{"formula": "bare C54 TiSi2(001) surface", "case": "MoCl5 adsorbed on a full inhibitor layer of trimethoxy(propyl)silane (bound by Si(nPr)(OMe)3 → SiC5H13O2* + CH3O*; 1.3 per nm²), less one molecule per cell,, supercell area of 1.57 nm²", "xc": "transition-state theory on optB88-vdW//r2SCAN+rVV10", "remark": "not checked against measurements; the slab has a lower form; with estimated vibrations", "activation energy for molecular desorption from the Arrhenius equation at 400 °C [eV]": 7.49, "log10(k_des/s⁻¹) for molecular desorption at 250 °C": -52.9, "log10(k_des/s⁻¹) for molecular desorption at 400 °C": -36.7, "log10(k_des/s⁻¹) for molecular desorption at 550 °C": -26.5}
{"formula": "clean (0001) surface of ruthenium", "case": "dicarbonyl(cyclopentadienyl)cobalt adsorbed on a full inhibitor layer of aniline (bound by aniline → C6H6N* + ½ H2; 1.9 per nm²), supercell area of 1.57 nm²", "xc": "transition-state theory on rev-vdW-DF2//r2SCAN+rVV10", "remark": "not checked against measurements; with estimated vibrations", "activation energy for molecular desorption from the Arrhenius equation at 250 °C [eV]": 2.82, "log10(k_des/s⁻¹) for molecular desorption at 150 °C": -15.0, "log10(k_des/s⁻¹) for molecular desorption at 250 °C": -8.6, "log10(k_des/s⁻¹) for molecular desorption at 350 °C": -4.2}